We ran r²SCAN+SOC on NbGe (P213, cubic) and found that its atomic volume is 16.9 Å³/atom.

We ran HSE06+D3(BJ) on P incorporated on the S sublattice (P_S) (site 4 of 4) in TaWS4 (R3m, rhombohedral) (1 out of 16) (remark: doubtful: it includes the strain energy of another functional's geometry) and found that its ΔE_sub is 2.39 eV.

When CsKNH5 (Cm, monoclinic) is calculated with LDA, the atomic volume is 15.9 Å³/atom.

We ran r2SCAN on a neutral missing Sc atom (v_Sc) in ScPdIn5 (P4/mmm, tetragonal) (28-atom simulation cell, with respect to the elemental phases) (remark: doubtful) and found that its ΔEf is 1.12 eV.

We ran r2SCAN on the (100) facet of Mg2Cd3Te5 (C2, monoclinic) (film thickness 10.2 Å) and found that its electron affinity χ is 3.92 eV.

We ran r²SCAN+rVV10 on the (100) facet of Sr2MnTeO6 (I4/m, tetragonal) (film thickness 8.4 Å) (remark: not the ground state) and found that its surface energy per unit area is 1.00 J m⁻².

We ran HSE06 on LiSnBr3 (Cmc21, orthorhombic) and found that its computed smallest direct gap is 3.661 eV.

We ran PET-OMAD-S (machine-learned potential) on a neutral missing N atom (v_N) (site 1 of 4) in Zr3Nb5C4N4 (P1, triclinic) (32-atom simulation cell, with respect to the elemental phases) and found that its ΔEf is 2.73 eV.